Calculated properties

PBEsol ΔSCF on r2SCAN geometries gives the W_Ge defect in tetragonal germanium(IV) oxide (charge +2, atom: Ge with 6 O at 1.84 to 1.95 Å, 3.0 Å from the defect) (remark: such values missed their lab check) a ΔEB(Ge 2p) relative to the perfect crystal of 0.81 eV.
r2SCAN-D4/SMD//B3LYP-D4 gives Ge-Ge bond cleavage by HF in the germanium cluster model GeH2(OH)-GeH3 in water (extra explicit waters: 3, etchant: 1 M, mechanism: associative) (remark: this method missed its lab check) a relative Gibbs energy of the pre-reactive complex (25 °C, separated reactants as zero) of 13.9 kJ/mol, a ΔG‡(TS1) relative to separated reactants (Ge–F formation + 4 H transfers, 25 °C) of 53.7 kJ/mol, a Gibbs free energy at 25 °C of adduct intermediate Int1 referenced to the infinitely separated reactants of 10.7 kJ/mol, a free energy of intermediate 2, with the bond cleaved and a new group on the centre, relative to the isolated reactants at 25 °C of 132.9 kJ/mol and a relative free energy of the product complex (PC) at 25 °C, with the sum of the isolated reactants set to zero of 5.9 kJ/mol.
rev-vdW-DF2 predicts that the band of the antisymmetric Si-H stretch of SiH3 bonded to Si (one mode per cell) at the reacting site after the step SiH4(g) → SiH3* + H* (at an atom of a step's edge and the lower terrace's nearest (bare Si and bare C); with very narrow terraces) on otherwise H-covered 4H-SiC(000-1) with bilayer steps (cell covering 2.6 square nanometres) (remark: the product may have lower forms) has a mean length of the bonds involved in the stretch of 1.498 Å.
ωB97M-V//ωB97X-D3(BJ) gives the gas-phase dissociative ionization e⁻ + SiMe3(nBu) → SiMe2(nBu) + CH3⁺ + 2 e⁻ (remark: not checked against measurements) a thermochemical threshold at 0 K of 13.78 eV.
r2SCAN meta-GGA predicts that the Nb_Hf defect in HfO2 (hafnium(IV) oxide) [Pca2_1, #29] has a r_min(Nb–O), charge state q = -5 of 2.11 Å and an off-center distance of the Nb dopant, charge state -5 of 0.62 Å.
transition-state theory on HSE06-D3(BJ)//r2SCAN+rVV10 gives the reaction O-H* + HfCl4 → O-HfCl3* + HCl at a full inhibitor layer of (dimethylamino)trimethylsilane (bound by SiMe3(NMe2) + H* → SiC3H9* + C2H7N; 2.7 per nm²), less one molecule per cell, on amorphous WO3 with 4.1 OH per nm² (a model of tungsten's native oxide) (1.46 nm² cell, gas at 10 Pa) (remark: not checked against measurements; from a constrained structure, not a true saddle; one patch of a glass that a learned potential made; with estimated vibrations) a log10 of the net rate per site in s⁻¹ at 150 °C, for this reaction in the absence of competing ones of -9.6, a log10 of the net rate per site in s⁻¹ at 250 °C, for this reaction in the absence of competing ones of -7.1 and a log10 of the net rate per site in s⁻¹ at 350 °C, for this reaction in the absence of competing ones of -6.1.
PBE0-D3(BJ) gives the gas-phase reaction GeCl2(NH3) → GeCl2 + NH3 a length of the Ge-N bond to the dissociating ligand before dissociation of 2.181 Å, a total Mayer-Wiberg bond order to the leaving ligand of 0.49, a relaxed force constant of the bond that breaks of 78 N/m, a net Bader charge on the leaving group in the reactant of 0.14 e and a ΔE_elec for dissociation into unrelaxed fragments of 103 kJ/mol.
LAK on r2SCAN geometries gives an O atom (bonded to 2 In, 1 Ga and 1 Zn; to 2 In and 1 Zn without the defect; 2.42 Å from the defect) at an O vacancy (charge +2; the missing O was bonded to 1 In, 1 Ga and 2 Zn; nearest metals Ga at 2.0 Å, Zn at 2.1 Å, Zn at 2.2 Å, In at 2.4 Å and Ga at 3.5 Å) in amorphous InGaZnO4 (remark: such values missed their lab check; a learned potential made the glass) a C_Q(¹⁷O) of 2.76 MHz.